Computed values

Compound	Space group	Case	Theory	Remark	Calculated E_gap [eV]	experiment
Zr4RuCu	Cmmm	-	PBEsol+DMFT	-	0.0	-
Y2FeZnC	#123	-	HSE12s	-	0.0	-
HfZr2S6	C2/m	-	DD-r2SCANH	-	1.9	-
NbTiC2	#123	on the lattice of ZrTiC2	HSE06	-	0.0	-
SrPtZnAl2	#107	-	HSEsol	-	0.0	-
Ba2Ca2O2SeTe	P3m1	-	HSE06	-	3.0	-
VIr2Zn	P4/mmm	-2% biaxial strain in the (001) plane	OFR2	-	0.0	-
Rb2CaMgF6	#225	at 4.5 GPa	LDA	-	7.6	-
YLaAl4	F-43m	-	WC	-	0.0	-
Mo2WSe6	#8	at 1.5 GPa	M06-SX	-	1.5	-
wurtzite BeS	P63mc	-1.5% biaxial strain in the (11-20) plane	TASK	-	4.8	unstrained BeS (F-43m): band gap 5.5 eV
Co3Al2Ge	Cmmm	on the lattice of Co3Ga2Ge	HSE06	-	0.0	-
Au4AgSn3	#25	-2% uniaxial strain along [001]	HSE06	-	0.0	-
InLiSn	#216	-	WC	-	0.0	-
InGa2Zn	#166	-	r2SCAN+SOC	-	0.0	-
RbAsF4	#5	-	HSE06	-	6.2	-
WRuN	P2/m	-	HISS	-	0.0	-
RbZnSb	#187	-	SCAN0	-	1.8	-
RhBr3 (rhodium tribromide)	#12	-	HSE06	-	2.5	-
ZrTiCSe	R3m	-	HSE06	-	0.0	-
HgAsP	#160	-	vdW-DF3-opt2	-	0.3	-
Sr2Ca2Mg2P2BiSb	#8	-	AM05	-	0.7	-
SrLaAg2Ga2	#164	-1.2% uniaxial strain along [11-20]	HSE06	doubtful: it relaxed to a cell whose proportions differ from the given one's by over 8%	0.0	-
ZrAuAl	#38	-	HSEsol	-	0.0	-
AuC2N3	#63	+1.2% biaxial strain in the (001) plane	GW (G0W0@PBE)	-	4.1	-
Bi2SO6	Ccce	-	HSE06	-	3.7	-
B3N2P	#119	-0.8% uniaxial strain along [110]	GFN1-xTB (tight binding)	-	3.1	-
LaYV2O8	I-4m2	-	HSE06	-	4.5	-
Pt2CoAl3	#123	+1.5% uniaxial strain along [110]	r2SCAN	-	0.0	-
SrCO3 (strontium carbonate)	#160	-0.75% biaxial strain in the (11-20) plane	DD-r2SCANH	-	8.3	-
NiAsTe	#31	on the lattice of NiAsSe	r2SCAN	-	0.0	-
CaGa2O4 (calcium gallate)	#63	on the lattice of CaIn2O4	TASK	-	3.0	-